Calculated properties

| Crystal | Space group | Case | Method | Result |
|---|---|---|---|---|
| Pt$_{2}$Pd$_{4}$Si$_{3}$ | Amm2 | Zn substitutional on Pd ($\mathrm{Zn_{Pd}}$) (site 1 of 3), 1 in 16 | DFT (PBEsol) | average DOS within approximately ±0.4 eV of the Fermi level 0.167 states/eV per atom |
| W$_{2}$MoGeSi$_{5}$ | Cm | - | DFT (PBEsol) | average DOS within approximately ±0.4 eV of the Fermi level 0.147 states/eV per atom |
| NbWMo | P3m1 | Ag substitutional on Mo ($\mathrm{Ag_{Mo}}$), 11.1% Ag | DFT (PBEsol) | average DOS within approximately ±0.4 eV of the Fermi level 0.632 states/eV per atom |
| TiNbO4 | P-421m | neutral Ti vacancy, 24-atom cell | DFT-LDA | average DOS within approximately ±0.4 eV of the Fermi level 0.000 states/eV per atom |
| TlAuP$_{2}$ | R3m | neutral Au-on-P antisite ($\mathrm{Au_{P}}$) (next to 1 Au and 3 Tl), 28-atom cell | optB88-vdW | average DOS within approximately ±0.4 eV of the Fermi level 0.501 states/eV per atom |
| Ta2NbGe6 | C222 | - | DFT (PBE) | average DOS within approximately ±0.4 eV of the Fermi level 0.347 states/eV per atom; Hill shear modulus 106.6 GPa; Young's modulus E in the Hill approximation 257.9 GPa; maximum zone-centre vibrational frequency of the computational cell 253.3 cm-1; energy of mixing ΔE$_{mix}$ (reference states: TaGe$_{2}$ and NbGe$_{2}$, both in space group P6222) -1.114 meV/atom |
| LuN | I4/mmm | under -0.8% of biaxial strain in the (001) plane | DFT (PBE) | average DOS within approximately ±0.4 eV of the Fermi level 0.047 states/eV per atom |
| TaMoCN | R3m | - | DFT (PBEsol) | average DOS within approximately ±0.4 eV of the Fermi level 0.371 states/eV per atom |
| IrPd | P4/mmm | - | DFT (PBEsol) | average DOS within approximately ±0.4 eV of the Fermi level 1.291 states/eV per atom; alloy formation energy referenced to the Fm$\bar{3}$m phases of palladium and iridium 180.8 meV/atom |
| ZnTa$_{3}$Ga | Cmmm | - | DFT (PBEsol) | average DOS within approximately ±0.4 eV of the Fermi level 0.522 states/eV per atom |
| GeSi3C3Sn | P3m1 | neutral Si vacancy (site 1 of 3), 32-atom cell | r2SCAN meta-GGA | average DOS within approximately ±0.4 eV of the Fermi level 0.161 states/eV per atom |
| ZrTi3Si8 | Cm | neutral Si vacancy (site 1 of 6), 24-atom cell | WC | average DOS within approximately ±0.4 eV of the Fermi level 0.337 states/eV per atom |